Task: estimate the HSE06 on r²SCAN+rVV10 geometries result for (Y, Ta) co-doped monoclinic Hf0.5Zr0.5O2 (P21/c) with 12.5% Y and 12.5% Ta on the cation sites (fully relaxed, single Hf12Zr12Y4Ta4O64 SQS) (remark: not checked against measurements).
Answer: energy relative to the polar o-phase (Pca2_1) -46.7 meV per formula unit

Task: estimate the r²SCAN+rVV10 result for vacancy-compensated N-doped Hf0.5Zr0.5O2 in the antipolar Pbca phase (anion sites 9.38% N, O sites 4.69% vacant) (fully relaxed, single Hf16Zr16O55N6 SQS) (remark: not checked against measurements; a more distorted form of the stress-free polar phase is lower).
Answer: energy relative to the polar o-phase (Pca2_1) -22.0 meV per formula unit

Task: estimate the r2SCAN result for Lu,Nb:HfO2, orthorhombic Pbcn, 3.12% Lu + 3.12% Nb on cation sites (fully relaxed, single Hf30LuNbO64 SQS) (remark: not checked against measurements).
Answer: energy relative to the polar o-phase (Pca2_1) 18.9 meV per formula unit

Task: estimate the LDA result for antipolar orthorhombic (Pbca) ZrO2 with Y on 12.5% of the cation sites and compensating vacancies on 3.12% of the O sites (stress-free, one quasi-random Zr28Y4O62 cell) (remark: not checked against measurements; a more distorted form of the stress-free polar phase is lower).
Answer: energy relative to the polar o-phase (Pca2_1) -20.7 meV per formula unit

Q: What does LDA give for Hf0.5Zr0.5O2 in the monoclinic P21/c structure, Ge content 3.12% of cation sites, uncompensated oxygen-vacancy content 3.12% of oxygen sites (fully relaxed, single Zr16Hf15GeO62 SQS) (remark: not checked against measurements)?
A: The energy relative to the polar o-phase (Pca2_1) is -43.5 meV per formula unit.

Task: estimate the HSE06 on r²SCAN+rVV10 geometries result for 6.25 cat.% Y-doped ZrO2 in the m-phase (P21/c) with 1.56% of its O sites vacant for charge balance and the dopants progressively filling adjoining cation layers perpendicular to the b direction of the ferroelectric cell (unstrained Zr30Y2O63 supercell) (remark: not checked against measurements).
Answer: energy relative to the polar o-phase (Pca2_1) -55.5 meV per formula unit

Task: estimate the r2SCAN result for orthorhombic antipolar Hf0.5Zr0.5O2 (space group No. 61, Pbca) containing erbium on 12.5% of its cation sites and charge-balancing oxygen vacancies on 3.12% of its O sites (fully relaxed, single Hf14Zr14Er4O62 SQS) (remark: not checked against measurements).
Answer: energy relative to the polar o-phase (Pca2_1) -0.7 meV per formula unit

Task: estimate the PBEsol result for tetragonal (P42/nmc) HfO2 co-doped with 6.25 at.% Lu and 6.25 at.% Ta (cation basis) (fully relaxed, single Hf28Lu2Ta2O64 SQS) (remark: the same calculation in r2SCAN+rVV10 missed its lab check; the tetragonal cell is distorted, and is tetragonal only on average).
Answer: energy relative to the polar o-phase (Pca2_1) 61.4 meV per formula unit

Task: estimate the HSE06 on r²SCAN+rVV10 geometries result for P42/nmc Hf0.5Zr0.5O2 containing 6.25 cation% Y, compensating O vacancies on 1.56% and further uncompensated O vacancies on 3.12% of the O sites (fully relaxed, single Hf15Zr15Y2O61 SQS) (remark: the same calculation in r2SCAN+rVV10 missed its lab check).
Answer: energy relative to the polar o-phase (Pca2_1) 6.6 meV per formula unit

Q: What does r²SCAN+rVV10 give for (Gd,Ge):ZrO2, tetragonal P42/nmc, 6.25% Gd plus 3.12% Ge cation-site substitution with compensating vacancies on 1.56% of O sites (fully relaxed, single Zr29Gd2GeO63 SQS) (remark: this method missed its lab check)?
A: The energy relative to the polar o-phase (Pca2_1) is -30.8 meV per formula unit.

Task: estimate the HSE06 on r²SCAN+rVV10 geometries result for antipolar orthorhombic ZrO2 (space group Pbca) in which scandium substitutes for 6.25% of the cations and fluorine for 3.12% of the anions (fully relaxed, single Zr30Sc2O62F2 SQS) (remark: not checked against measurements).
Answer: energy relative to the polar o-phase (Pca2_1) -6.2 meV per formula unit

Q: What does PBEsol give for tetragonal P42/nmc ZrO2 with Gd substituting 18.8% of the cation sites and charge-compensating vacancies on 4.69% of the O sites (fully relaxed, single Zr26Gd6O61 SQS) (remark: the same calculation in r2SCAN+rVV10 missed its lab check; the polar phase is strongly distorted; a more distorted form of the stress-free polar phase is lower; nearer to cubic than to tetragonal)?
A: The energy relative to the polar o-phase (Pca2_1) is -69.1 meV per formula unit.